Simulation summary

Formula & Symmetry & System & Functional & Remark & Result \\
\hline
Ag substituting for Co at the coincidence interface of Si-terminated CoSi$_2$(111) with β-Si$_3$N$_4$(0001) & - & one solute atom per 0.49 nm², matched at 4:1 surface cells, rotated by 0°, Si3N4 strained by -1.2% and -1.2% & RPBE & the same calculation in r2SCAN missed its lab check; an idealized interface, with no sites tried inside the Si3N4; depends on the coverage, as the cell is narrow; the fracture surfaces are metastable & Rice-Wang change in the work of separation per solute atom (negative if embrittling) (solute on the CoSi2 fracture surface) -0.47 eV \\
wet-etch step in which aqueous F⁻ with NH$_4$⁺ cleaves the Si-Si bond of Si(SiH$_3$)$_3$-SiH$_3$ (cluster model of Si) & - & 3 further explicit waters, etchant at 1 mol/L, its parts already together, direct path with no adduct & r2SCAN-D4/SMD//B3LYP-D4 & this method missed its lab check & Gibbs energy barrier at 25 °C (largest rise from the reactants or any minimum reached first) 142.6 kJ/mol; log10 of the Eyring rate per bond in s⁻¹ (25 °C, 1 mol/L of preassociated etchant) -12.2 \\
amorphous ZrO2 between TiN(001) electrodes with 5.2 more O per nm² & - & Ti atom (bonded to 3 O at 1.90 to 2.24 Å and 4 N at 2.01 to 2.64 Å; bonded to the added O; 0.5 Å outside the electrode's outer plane) at O on N's site (in the electrode's outer plane) in a stack & r2SCAN & one small model of the interface & Bader charge of Ti (ground state) 2.12 e \\
the transition state of the gas-phase oxidative addition RuCl2(CO)2 + CH4 → RuH(CH3)Cl2(CO)2 & - & singlet path, step 1 of 2 & ωB97X-D3(BJ) & - & C-H distance (bond that the reaction breaks) 1.10 Å; C-H Mayer bond order (bond that the reaction breaks) 0.99; Ru-C distance (bond that the reaction forms) 3.59 Å; Ru-C Mayer bond order (bond that the reaction forms) 0.03; Ru-H distance (bond that the reaction forms) 3.26 Å; Ru-H Mayer bond order (bond that the reaction forms) 0.00 \\
NH$_2$/NH-terminated β-Si$_3$N$_4$(0001) (6.0 NH$_2$ nm⁻², 6.0 NH nm⁻²) & - & band of the antisymmetric N-C stretch of CH3 bonded to N (one mode per cell) at the reacting site after the step N-H* + SiMe2(NMe2)2 → N-SiMe2(NMe2)* + HNMe2, 1.5 nm² cell & PBEsol & the product may have lower forms & mean length of the stretching bonds 1.448 Å \\
reaction Ir(hfac)(CO)* → Ir(hfac)* + CO* on Ir(100) & - & hfac: hexafluoroacetylacetonate & optB88-vdW//rev-vdW-DF2 & the same calculation in rev-vdW-DF2 missed its lab check; a bond is so stretched that an adsorbate may be little more than its pieces; the barrier may be far too high, as the path may not begin at the reactant's lowest pose & activation barrier from the adsorbed reactant 0.38 eV \\
elementary step SiH$_4$* → SiH$_3$* + H* on the Co/Si-terminated CoSi(100) surface precovered by 3.2 Me-amd nm⁻² & - & 1.56 nm² cell, Me-amd: N,N'-dimethylacetamidinate & r2SCAN+rVV10//rev-vdW-DF2 & the same calculation in rev-vdW-DF2 missed its lab check on clean surfaces' barriers; the layer rearranges into a lower form than its reference; the layer has a lower arrangement that the search missed; the slab's lower magnetic state isn't used & reverse activation barrier from the separately adsorbed products 0.65 eV \\
rutile (TiO$_2$) & - & O vacancy (V$_{\mathrm{O}}$), net spin 0 μB at charge +2 and 1 μB at charge +1 & DD-r2SCAN & depends on the cell's size; from an extrapolated curve; such barriers missed their lab check, and real ones can be far lower & classical capture barrier from the configuration-coordinate curves (electron capture at charge +2) 0.05 eV; Marcus capture barrier (electron capture at charge +2) 0.05 eV \\
beta-Ga$_2$O$_3$ & - & Mg–F defect pair (Mg$_{\mathrm{Ga}}$–F$_{\mathrm{O}}$), charge +1, spin 1/2, on the O site with 3 Ga at a mean 1.91 Å and the Ga site with 6 O at a mean 2.00 Å, about C1 symmetry, nucleus: Ga with 6 O at 1.93 to 2.11 Å, 2.11 Å from the atom with the most spin & HSE06 & - & quadrupole coupling eQVzz/h of ⁶⁹Ga 20.3 MHz; field-gradient asymmetry η 0.16; net spin on the atom (in its Voronoi cell) -0.006 electrons; net s spin on the atom (in its PAW sphere) -0.002 electrons; net p spin on the atom (in its PAW sphere) -0.005 electrons; net d spin on the atom (in its PAW sphere) -0.001 electrons \\
In-Zn-O in the amorphous phase (In:Zn at. ratio 1:3) & - & Zn atom (bonded to 4 O at 1.90 to 2.03 Å) (the 2nd highest in coupling of 4 such), defect-free, quenched sample 5 & LAK on r2SCAN geometries & such values missed their lab check; a learned potential made the glass & quadrupole coupling C_Q of ⁶⁷Zn -19.1 MHz \\
monoclinic HfO$_2$ & P2$_1$/c & vacancy–C defect pair (V$_{\mathrm{O}}$–C$_{\mathrm{O}}$), on the O site with 4 Hf neighbours at a mean 2.20 Å and the O site with 3 Hf neighbours at a mean 2.08 Å, net spin 0 μB at charge 0 and 1 μB at charge -1 & HISS & the host also self-traps holes; such values missed their lab check & vertical emission energy if radiative (hole capture at charge -1) 4.03 eV; vertical photoionization energy (hole release from charge 0) 6.29 eV \\
gaseous Co(CO)2(NO)(PMe3) & - & name: dicarbonyl(nitrosyl)(trimethylphosphine)cobalt & ωB97M-V//ωB97X-D3(BJ) & spin-contaminated & change in the cation's energy on relaxing from the neutral's geometry -0.52 eV \\
4H-SiC & - & C–Mg defect pair (C$_{\mathrm{i}}$–Mg$_{\mathrm{Si}}$), on the quasi-cubic site of Si, net spin 1 μB at charge +1 and 0 μB at charge 0, in a metastable form at charge +1 & HISS + one-dimensional multiphonon theory with HSE06 coupling & from an extrapolated curve; near or past the s-wave limit, so it only shows fast capture; such values missed their lab check badly, and real capture can be far faster & direct multiphonon capture cross-section at 300 K (hole capture at charge 0) 4.5e-14 cm² \\
[SiO$_2$(C$_6$H$_5$O$_3$)(OH)]²⁻ dissolved in water & - & tetrahedral, singlet, ligand bound by 1 phenolic O; ligand, in any protonation state: maltolate & B3LYP-D4/C-PCM with no outer waters & - & O-H bond length of the most positive H 0.968 Å; zero-point energy 323.0 kJ/mol; coordination number of Si 4 \\
Pd interstitial inside the layer of free-standing monolayer 2H-MoSe$_2$ & - & - & HSE06 & the same atoms are lower as another defect; such sites, shapes and spins missed their lab check & Bader charge of the Pd atom (charge -2) -0.18 e \\
amorphous Na2Si2O5 & - & one He atom, at one cell's lowest site, centred 2.87 Å from the nearest atom of the undisturbed glass, closest contact He to Na 2.87 Å & r2SCAN on r2SCAN+rVV10 geometries & not checked against measurements; a learned potential made the glass & solution energy (from the free gas, negative if bound) 0.00 eV \\
zinc-blende GaAs & F-43m & Cr on Ga's site, charge -1, spin 2, about Cs symmetry, nucleus: As with 3 Ga at 2.41 to 2.44 Å and 1 Cr at 2.48 Å, 2.48 Å from the atom with the most spin & HSE06 & the isotropic part lacks core polarization; in a test radical the isotropic part was over 25% off the all-electron value & isotropic ⁷⁵As hyperfine coupling a -38.9 MHz; axial ⁷⁵As hyperfine coupling b (A∥ = a + 2b) -6.09 MHz \\
antipolar orthorhombic (Pbca) Hf0.5Zr0.5O2 with Si on 6.25% of the cation sites and Ce on 6.25% of the cation sites & - & stress-free, one quasi-random Hf14Zr14Si2Ce2O64 cell & r2SCAN+rVV10 & - & effective coordination number of Si 4.3; mean bond length of Si 1.720 Å; effective coordination number of Hf 6.7; mean bond length of Hf 2.132 Å; effective coordination number of Zr 6.7; mean bond length of Zr 2.145 Å \\
N2H4 adsorbed on Mo(110) precovered with 1.1 C6H6 per nm² & - & 1.75 nm² cell & rev-vdW-DF2 & this method missed its lab check on clean surfaces; the clean surface's cell may differ in width & change in adsorption energy from the clean surface (positive if weaker) 0.22 eV \\
Ga-Zn-O in the amorphous phase (Ga:Zn at. ratio 1:2) & - & O atom (bonded to 1 Ga and 2 Zn; to 1 Ga and 3 Zn without the defect; 3.22 Å from the defect) at an O vacancy holding two H (charge +2; as one H on metal and a hydroxyl; the missing O was bonded to 4 Zn; nearest metals Zn at 1.8 Å, Zn at 1.9 Å, Zn at 2.1 Å, Zn at 2.4 Å and Zn at 3.4 Å) & HSE06 on r2SCAN geometries & such values missed their lab check; a learned potential made the glass & quadrupole coupling C_Q of ¹⁷O 4.85 MHz \\
ZrHfO$_4$ & Pc & vacancy–W defect pair (V$_{\mathrm{O}}$–W$_{\mathrm{Hf}}$), polar orthorhombic phase, Hf and Zr in alternate (001) planes, charge +3, spin 1/2, on the O site with 2 Hf and 2 Zr at a mean 2.19 Å, about C1 symmetry, nucleus: W with 6 O at 1.81 to 2.13 Å, part of the defect and with the most spin & DD-PBE0 on HSE06 geometries & transition-metal guests' couplings missed their lab check; much of the isotropic part may be the PAW potential's error; the PAW potential made test molecules' isotropic parts too large; the orbital term is left out, and may be large; the isotropic part lacks core polarization & isotropic ¹⁸³W hyperfine coupling a -169 MHz \\
In-Ga-Zn oxide (amorphous, 5:1:6 metal atomic ratio) & - & O atom (neighbours Ga at 2.00 Å (which has 5 O), Zn at 2.01 Å (4 O), In at 2.06 Å (4 O), Zn at 2.06 Å (4 O); 1.72 Å from the defect) at an O vacancy (charge +2; the missing O was bonded to 2 In and 2 Zn; nearest metals Zn at 2.2 Å, In at 2.2 Å, Zn at 2.6 Å, In at 2.6 Å and Ga at 3.3 Å) & r2SCAN with a full core hole & such values missed their lab check; a learned potential made the glass & shift of the onset of the O K-edge absorption (relative to the same atom without the defect) -0.62 eV; shift of the centroid of the O K-edge absorption (relative to the same atom without the defect) -0.62 eV \\
Ga-Zn-O in the amorphous phase (Ga:Zn at. ratio 5:1) & - & O atom (neighbours Ga at 1.83 Å (which has 4 O), Ga at 1.87 Å (4 O), Zn at 2.04 Å (5 O); 2.43 Å from the defect) at interstitial H (charge -1; as H on metal; nearest metals Ga at 1.5 Å, Zn at 2.2 Å, Ga at 2.7 Å, Ga at 3.0 Å and Ga at 3.3 Å) & r2SCAN & not checked against measurements; a learned potential made the glass; usually not the lowest form at this charge; includes a lasting rearrangement of the glass; without the cell's charged background, about 0.2 eV higher per unit of positive charge; with the core hole its sign may differ & initial-state O 1s binding-energy shift (relative to its element's mean in the defect-free film) -0.18 eV; initial-state O 1s binding-energy shift (relative to the same atom without the defect) 0.44 eV \\
aqueous conversion of [Sc(C6H5O2)(H2O)6]²⁺ (pentagonal bipyramidal, singlet, ligand bound by 1 phenolic O, protonated at phenolic O) to [Sc(C6H5O2)(H2O)7]²⁺ (dodecahedral, singlet, ligand bound by 1 phenolic O, protonated at phenolic O) & - & balanced by liquid water; ligand, in any protonation state: catecholate & r2SCAN-D4/SMD//B3LYP-D4 with no outer waters & not checked against measurements & standard Gibbs energy change at 25 °C 8.3 kJ/mol \\
Ge–Si bond oxidation in Ge(OH)F$_2$-SiH$_3$ (SiGe model cluster) by aqueous HO$_2$⁻ & - & 3 further explicit waters, etchant at 1 mol/L, multistep oxidation & ωB97M-V/C-PCM//B3LYP-D4 & this method missed its lab check; ωB97M-V's barriers for Ge and SiGe are far above those from measured etch rates & Gibbs energy barrier at 25 °C (largest rise from the reactants or any minimum reached first, even off the path) 84.6 kJ/mol; log10 of the Eyring rate per bond in s⁻¹ (25 °C, 1 mol/L of etchant) -2.0 \\
layered hexagonal (held flat) GaN with Be on 25% of the cation sites and Hf on 25% of the cation sites & - & stress-free, one quasi-random Ga24Be12Hf12N48 cell & r2SCAN & not checked against measurements & energy relative to the wurtzite phase 223.9 meV per formula unit \\
amorphous In-Ga-Zn oxide (In:Ga:Zn = 4:1:1) & - & In atom (bonded to 6 O; 3.21 Å from the defect) at interstitial H (charge -1; as a hydroxyl; nearest metals In at 2.6 Å, In at 2.7 Å, In at 2.8 Å, Zn at 3.2 Å and In at 3.2 Å) & HSE06 on r2SCAN geometries & such values missed their lab check, which had only other elements; a learned potential made the glass; it may ionize in a larger cell; metals trap two of the electrons, and in HSE06 such forms are almost never as stable as charge +1 & quadrupole coupling C_Q of ¹¹⁵In 151 MHz \\
reaction Ru(CH2CHCHCH2)(PhEt)* → Ru(CH2CHCHCH2)* + PhEt* on Ru(10-15) precovered with 5.9 NH per nm² & - & 1.69 nm² cell, PhEt: ethylbenzene & optB88-vdW//rev-vdW-DF2 & the same calculation in rev-vdW-DF2 missed its lab check on clean surfaces' barriers; the barrier may be far too high, as the path may not begin at the reactant's lowest pose; the layer rearranges into a higher form than its reference, and a lower one may exist; the search may have missed a lower arrangement of the layer; the clean surface's value is doubtful & energy of the transition state less that on the clean surface, both relative to the gas 2.18 eV \\
cubic CdMg$_3$Te$_4$ & P-43m & Cd-site vanadium, an ordered alloy & HSE06 & - & distance from the V atom to its nearest neighbour, Te (charge +1) 2.68 Å; displacement of the V atom from the lattice site (charge +1) 0.01 Å \\
gas-phase ligand exchange Sn(N(CH$_3$)$_2$)4 + BH$_3$ → SnH(N(CH$_3$)$_2$)3 + BH$_2$N(CH$_3$)$_2$ & - & - & transition-state theory with Eckart tunneling on ωB97M-V//ωB97X-D3(BJ) & not checked against measurements; in ωB97M-V at 300 °C it's limited by collisions, so only an upper bound; overstated, as the saddle lies below the reactants & log10 of the rate constant in cm³ molecule⁻¹ s⁻¹ (100 °C, high-pressure limit) -9.2; log10 of the rate constant in cm³ molecule⁻¹ s⁻¹ (200 °C, high-pressure limit) -9.2; log10 of the rate constant in cm³ molecule⁻¹ s⁻¹ (300 °C, high-pressure limit) -9.1; log10 of the rate constant in cm³ molecule⁻¹ s⁻¹ (400 °C, high-pressure limit) -9.1 \\
bare Si(100), with buckled dimers (p(2×2)) & - & reaction Zr(NEtMe)4 → Zr(NEtMe)3* + NEtMe* (dissociative adsorption), 1.18 nm² cell & rev-vdW-DF2//r2SCAN+rVV10 & not checked against measurements & adsorption energy before reaction (negative if bound) -3.94 eV; reaction energy (from the separated reactants to the product) -2.85 eV; reaction energy (from the separated reactants to the product, at the best site found) -4.82 eV \\
Si–C cleavage reaction of SiF$_3$-C(SiH$_3$)$_3$ (a cluster modeling SiC or SiCO) with HF in water & - & 3 further explicit waters, etchant at 1 mol/L, associative path & ωB97M-V/C-PCM//B3LYP-D4 & this method missed its lab check; the change with temperature is unreliable & log10 of the Eyring rate per bond in s⁻¹ (80 °C, 1 mol/L of etchant) -9.7 \\